When Ir(SiH3)(CO)4(g) dissociating to Ir(SiH3)(CO)3(g) and CO(g) is calculated with B2GP-PLYP-D3(BJ)//ωB97X-D3(BJ) (remark: not checked against measurements), the bond dissociation energy (BDE) at 0 K is 1.30 eV.
When Cu on the Si site in sinoite (disilicon dinitride oxide) (charge -2, spin 1/2, about C1 symmetry, nucleus: Cu with 1 O at 1.85 Å and 3 N at 1.89 to 2.02 Å, part of the defect and with the most spin) is calculated with HSE06 (remark: transition-metal guests' couplings missed their lab check; much of the isotropic part may be the PAW potential's error; the orbital term is left out, and may be large), the copper-63 hyperfine interaction along the principal axis of weakest coupling is -158 MHz, the ⁶³Cu hyperfine A-tensor eigenvalue with the second-largest absolute value is 340 MHz, the ⁶³Cu hyperfine A-tensor eigenvalue with the largest absolute value is -607 MHz and the core-polarization contribution to the isotropic hyperfine coupling constant of ⁶³Cu is -227 MHz.
We ran ωB97X-D3(BJ) on gaseous AlH3(PMe3) (name: trihydrido(trimethylphosphine)aluminium) and found that its Al–H distance (center to ligand) is 1.606 Å, its d(Al–P) is 2.430 Å, its H–Al–H angle is 117 ° and its angle subtended at Al by H and P is 100 °.
When an Al atom (bonded to 5 O at 1.77 to 1.98 Å; 3.7 Å into the amorphous Al2O3 from the electrode's outer plane) in a stack of Ru/a-Al2O3/Ru junction with (0001)-oriented electrodes is calculated with PBEsol ΔSCF on r²SCAN geometries (remark: atoms' shifts narrowly missed their lab check; one small model of the interface; the stack has a lower, rebuilt form; the oxide's binding energies are probably too high), the Al 2p binding energy relative to the Fermi level, calibrated to one measured line is 74.65 eV.
When iron atom replacing sulfur in a free-standing 2H-MoS2 monolayer is calculated with dielectric-dependent range-separated hybrid r²SCAN, the charge state with the lowest formation energy at midgap E_F is 0.00 e, the most positive thermodynamically stable charge is 1 e and the lowest stable charge state is -1 e.
When cyclo[CH2CH2CH2CH2CHCH] adsorbed on Ir(111) is calculated with rev-vdW-DF2 (remark: this method missed its lab check on binding energies), the adsorption Gibbs free energy ΔG_ads(T, p) at T = 200 °C and p = 10 Pa, harmonic approximation is -0.08 eV, the adsorption Gibbs free energy ΔG_ads(T, p) at T = 300 °C and p = 10 Pa, harmonic approximation is 0.20 eV and the adsorption Gibbs free energy ΔG_ads(T, p) at T = 400 °C and p = 10 Pa, harmonic approximation is 0.48 eV.
When gaseous GeCl2(NEt2) (name: dichloro(diethylamido)germanium) is calculated with r²SCAN-D4//ωB97X-D3(BJ) (remark: not checked against measurements; the ion is at best metastable), the adiabatic IP is 7.33 eV.
When an O atom (bonded to 3 In and 1 Zn; 3.04 Å from the defect) at an O vacancy holding one H (charge +1; as H on metal; the missing O was bonded to 1 In and 3 Zn; nearest metals Zn at 1.9 Å, Zn at 2.0 Å, In at 2.3 Å, Zn at 2.4 Å and Zn at 3.1 Å) in a-InZnO (In:Zn = 1:3) is calculated with r2SCAN (remark: not checked against measurements; a learned potential made the glass; without the cell's charged background, about 0.2 eV higher per unit of positive charge; with the core hole its sign may differ), the O 1s XPS binding energy shift (initial-state approximation) referenced to the mean of all O sites in the defect-free film is 0.12 eV and the ΔE_B(O 1s, initial state) with respect to the same site in the defect-free cell is 0.07 eV.
When S on the Sc sublattice at the Σ5 (310)[001] symmetric tilt GB of Cu3Au-type Al3Sc (one solute per 1.06 nm² of boundary area) is calculated with PBEsol (remark: not checked against measurements), the Rice-Wang ΔW_sep per solute, no solute migration to a better surface site after cleavage (< 0 embrittling) is -1.02 eV.
We ran r2SCAN on the nitrogen-on-oxygen substitutional defect in InGaZnO4 (amorphous, low density, 4.75 g/cm³) (O site, original bond lengths 1.82 Å (Ga), 2.06 Å (In), 2.11 Å (In), Fermi energy at the CBM, relative to ½N2 and ½O2) (remark: a learned potential made the glass; not checked against measurements, and a related check on crystals missed; one site in one model) and found that its energy required to form the defect in charge state +1 is 5.52 eV and its energy required to form the defect in charge state -1 is 4.55 eV.
We ran HSE06-D3(BJ)//r²SCAN+rVV10 on the reaction GaCH3(g) + H* → GaH(CH3)* (insertion in a surface bond) at a surface Si atom on 2×1-reconstructed silicon (001) surface passivated with hydrogen (2.36 nm² supercell) (remark: not checked against measurements) and found that its E_a (from the adsorbed state) is 0.90 eV, its ΔE‡ relative to separated reactants is 0.09 eV and its reverse barrier height is 1.44 eV.
We ran PBE0-D3(BJ)//ωB97X-D3(BJ) on the gas-phase ion-pair formation e⁻ + TaF5(PMe3) → TaF4(PMe3)⁺ + F⁻ + e⁻ (remark: not checked against measurements) and found that its thermodynamic threshold (T = 0 K) is 8.82 eV.
When Co-doped Pbcn HfO2 (3.12 cat.% Co) with compensating O vacancies on 1.56% of O sites (no applied stress, one SQS realization with cell contents Hf31CoO63) is calculated with HSE06 on r²SCAN+rVV10 geometries (remark: not checked against measurements), the energy difference from the polar Pca2_1 phase, E − E(Pca2_1) is 14.1 meV per formula unit.
We ran PBEsol on ZrO2:(La,H) in the polar Pca2₁ phase, 6.25% cation-site La and 3.12% anion-site H (no applied stress, one SQS realization with cell contents Zr30La2O62H2) (remark: not checked against measurements) and found that its ε_∞ (mean) is 5.50.
We ran r²SCAN+rVV10 on a free-standing (011) film of 8 cation layers cut from polar orthorhombic (Pca21) Hf0.5Zr0.5O2 (polar axis c, Hf and Zr in alternate planes, with 2 H2O taken up on each face per 37 Å² cell) (remark: not checked against measurements; it may have no barrier to the lower form; only metastable) and found that its ECN of cation layer 7 from the P+ surface is 6.5 and its ECN of cation layer 8 from the P+ surface is 6.3.
When the reaction Al* + F* + Sn(acac)2(g) → Al(acac)* + SnF(acac)(g) at a top Al atom (originally bonded to 5 F) on α-AlF3(11-20) (1.39 nm² cell) is calculated with r²SCAN+rVV10 (remark: not checked against measurements), the reaction energy of the ligand's uptake is -1.74 eV.
When tetrakis(dimethylamido)titanium adsorbed on a full inhibitor layer of acetic acid (bound by AcOH + NH2* → C2H3O2* + NH3; 4.3 per nm²) on NH2/NH-terminated amorphous Si3N4 (4.3 NH2/nm², 4.3 NH/nm²) (1.16 nm² supercell) is calculated with transition-state theory on r²SCAN+rVV10 (remark: not checked against measurements; one patch of a glass that a learned potential made; the slab has a lower form; with estimated vibrations), the Arrhenius desorption activation energy of the intact molecule at 250 °C is 0.76 eV, the lg(A/s⁻¹) for desorption of the undissociated molecule, T = 250 °C is 18.8, the log10 of the molecular desorption rate constant in s⁻¹ at 150 °C is 9.8, the log10 of the molecular desorption rate constant in s⁻¹ at 250 °C is 11.5 and the log10 of the molecular desorption rate constant in s⁻¹ at 350 °C is 12.7.
When gaseous BCl2(StBu) (name: (tert-butanethiolato)dichloroborane) is calculated with ωB97M-V//ωB97X-D3(BJ), the S 3p character of the orbital vacated on vertical ionization is 75 %, the Cl 3p character of the orbital vacated on vertical ionization is 12 %, the B 2p character of the orbital vacated on vertical ionization is 5 %, the C 2p character of the orbital vacated on vertical ionization is 4 % and the root-mean-square orbital radius r_rms of the electron removed by vertical ionization is 1.7 Å.
When a C atom (in C6H18HfN3; bonded to 3 H and C; one of 2 alike) of the adsorbed product of the step O-Hf(NEtMe)3* + NH3 → O-Hf(NH2)(NEtMe)2* + HNEtMe (earlier: Hf(NEtMe)4 binds at O-H and loses NEtMe as HNEtMe) on α-cristobalite SiO2(101) with 4.9 Q³ silanols/nm² (θ = 0.61 nm⁻²) is calculated with HSE06 ΔSCF on r²SCAN+rVV10 geometries (remark: not checked against measurements; the product may have lower forms), the C 1s BE shift referenced to C attached to 3 H and one C in TEMAHf vapor is -0.34 eV.
When TiO2:Ga,Ta (rutile, 1 Ga_Ti + 1 Ta_Ti in 8 f.u.) (energetically most favorable arrangement found, stress-free monoclinic cell (Cm)) is calculated with PBEsol (remark: not checked against measurements), the softest optical mode frequency at Γ (24 atoms per cell, LO-TO splitting not included) is 46 cm-1 and the Gamma-point frequency of the top optical branch (24-atom cell, nonanalytic term omitted) is 830 cm-1.
We ran r2SCAN on an O atom (bonded to 4 In at 2.13 to 2.27 Å) in a-InZnO (In:Zn = 5:1) (undefected host, quenched structure no. 1) (remark: such values missed their lab check; a learned potential made the glass) and found that its electric quadrupole coupling constant C_Q of the O-17 nucleus is 4.72 MHz and its EFG asymmetry parameter η is 0.35.
When RuSb (space group #62) is calculated with PBEsol + Boltzmann transport (remark: the same calculation in r2SCAN missed its lab check; the mean free path is too short for Boltzmann transport to be reliable), the electrical resistivity due to phonon scattering at 373 K, current along a is 136 micro-ohm cm, the ρ_b(373 K), phonon-limited is 42.7 micro-ohm cm, the ρ_c(373 K), phonon-limited is 94.5 micro-ohm cm and the ρ_ph,avg at 373 K (average over directions) is 72.6 micro-ohm cm.
When substitutional F at the O site in a-InGaZnO with In:Ga:Zn = 4:1:1 (site: O, original coordination: 3 In (2.08, 2.12, 2.13 Å), Fermi level: CBM, reference states: ½F2 and ½O2) is calculated with r2SCAN (remark: a learned potential made the glass; not checked against measurements; one site in one model), the energy required to form the defect in charge state +1 is -1.75 eV.
When the gas-phase electron-impact dissociative ionization e + WCl5(NCO) → WCl4(NCO)⁺ + Cl + 2e is calculated with r²SCAN-D4//ωB97X-D3(BJ) (remark: not checked against measurements), the thermodynamic threshold (T = 0 K) is 10.64 eV.
When the ligand transfer F* + HCl → Cl* + HF, which hands Cl to a top Zr atom (originally bonded to 6 F) on β-ZrF4 (-111) facet (1.80 nm² surface cell) is calculated with HSE06-D3(BJ)//r²SCAN+rVV10 (remark: not checked against measurements), the ΔE_ads before reaction (negative if bound) is -0.39 eV, the ΔE_rxn (separated reactants → separated products) is 0.19 eV, the reaction energy with products still adsorbed, relative to the separated reactants is 0.04 eV and the desorption energy (E_des) of the gas-phase product is 0.15 eV.
When the gas-phase dissociative electron attachment e⁻ + HfCp(OMe)3 → Hf(OMe)3 + Cp⁻ is calculated with ωB97M-V//ωB97X-D3(BJ) (remark: not checked against measurements), the thermodynamic threshold (T = 0 K) is 2.44 eV.
When the gas-phase reaction AsH2(iPr) → AsH2 + iPr is calculated with a collision-limit estimate on ωB97M(2)//PBE0-D3(BJ) (remark: not checked against measurements), the log10 of the upper limit to the high-pressure-limit rate constant (s⁻¹) at 200 °C is -8.9, the log10 of the upper limit to the high-pressure-limit rate constant (s⁻¹) at 300 °C is -4.1 and the log10 of the upper limit to the high-pressure-limit rate constant (s⁻¹) at 400 °C is -0.8.
When interstitial O in non-crystalline In-Ga oxide of metal ratio In:Ga = 1:5 (at a site where it rests at charge 0 as a peroxide ion, with O bonded to Ga at 1.94 Å, Ga at 1.95 Å, and O bonded to Ga at 1.94 Å) is calculated with r2SCAN (remark: a learned potential made the glass; not checked against measurements, and a related check on crystals missed; a single hole may be bound too weakly; one site in one model; includes a lasting rearrangement of the glass), the (-/2-) CTL below the CBM is 1.49 eV and the (-/2-) CTL above the VBM is 0.19 eV.
When the reaction NH3* + Br* → NH2* + HBr* on Al-terminated Al3Ti(110) is calculated with harmonic transition-state theory on rev-vdW-DF2 (remark: this method missed its lab check on barriers; a lower path, on which other bonds change too, may exist; a lower minimum lies just before the saddle), the lg(k_f/s⁻¹) at 200 °C, site-normalised, unit coverages is -1.7, the lg(k_f/s⁻¹) at 300 °C, site-normalised, unit coverages is 0.6 and the lg(k_f/s⁻¹) at 400 °C, site-normalised, unit coverages is 2.3.
We ran optB88-vdW//rev-vdW-DF2 on the reaction 1/2 [Cu(iPr-amd)]2(g) + 3 Al(CH3)3(g) + 7/2 H2(g) → CuAl2(s) + Al(iPr-amd)(CH3)2(g) + 7 CH4(g) (iPr-amd: N,N'-diisopropylacetamidinate) (remark: this method missed its lab check, putting depositions too far uphill) and found that its reaction energy (electronic) is -6.84 eV, its Δ_rG at 200 °C, p_i = 1 bar for every gas is -6.19 eV, its Δ_rG at 300 °C, p_i = 1 bar for every gas is -6.18 eV and its Δ_rG at 400 °C, p_i = 1 bar for every gas is -6.15 eV.
We ran PBEsol on r²SCAN+rVV10 geometries on a capacitor at V = 0 (film: wurtzite Al0.67Sc0.33N (0001), both electrodes: VN (111) with V termination) (film thickness 8 cation planes, less abundant cation ordered in zigzag chains, rock-salt-structured VN strained in-plane to match the film, atomically sharp interfaces, single-domain state) (remark: not checked against measurements; an electrode reconstructed) and found that its internal electric field along the film normal (positive along the polarization) is 4.0 MV/cm.
We ran transition-state theory on rev-vdW-DF2//r²SCAN+rVV10 on the reaction C3H9OSi* + H2O → C3H10OSi + OH* at a full inhibitor layer of (dimethylamino)trimethylsilane (bound by SiMe3(NMe2) + H* → SiC3H9* + C2H7N; 2.8 per nm²) on Cu2O(100) with 5.6 bridging OH per nm² (a model of copper's native oxide) (1.43 nm² cell, gas at 10 Pa) (remark: r2SCAN+rVV10 missed its lab check on layers' densities and losses; no saddle was found) and found that its log10 of the reactive sticking probability at 250 °C is -7.3.